Simulation summary

When Er replacing Ca (6-fold site) in Ir3Ca5O12 (P-62m) (1/10 substitution) is calculated with PBEsol (remark: doubtful), the net spin magnetization integrated over the cell is 2.603 Bohr magnetons.

When Ni substituting for Mn in L12 MnPt3 (Pm-3m) (1 in 8) is calculated with PBEsol, the lattice parameter a is 3.866 angstrom, the mean distance between the dopant and its 12 nearest neighbours is 2.723 angstrom and the change in cell volume per atom is -0.448 %.